Within MACE-MPA-0 (machine-learned potential), Ba3SrZnAu [Pmm2] (remark: doubtful: the cell and its end members may not have kept one structure) is found to have a ΔE_mix vs. P4/mmm Sr4ZnAu and P4/mmm Ba4ZnAu of 3.063 meV per atom.